Compound  Case  Method  Remark  Energy of solution of germanium from rutile GeO2, forming monoclinic ZrO2 [eV per Ge]  Magnitude of the dopant-induced change in the vacuum potential step across the slab [eV]
slab model of the monoclinic ZrO2 (111) surface (P21/c, free-standing, 6 cation layers)  bare, 1 Ge_Zr per 49 Å² cell, dopants in the middle layers  r2SCAN+rVV10  not checked against measurements  1.120  0.21